1. an O vacancy near the interface of amorphous HfO2 on amorphous Al2O3, 0.5 Å into the amorphous Al2O3 from interface 2, at a site bonded to 2 Al + 1 Hf: TASK (remark: one site in one model; a metastable level in HSE06; the same calculation in HSE06 missed its lab check) transition level above valence band of amorphous HfO2 (+1/0) 2.52 eV
2. substitutional Ti on an Hf site near the amorphous HfO2/amorphous SiO2 interface, within a-HfO2, 0.4 Å beyond interface 2, first shell of 7 O: HISS (remark: one site in one model; not converged with the cell's size; the same calculation in HSE06 missed its lab check) transition level above valence band of amorphous HfO2 (0/-1) 3.38 eV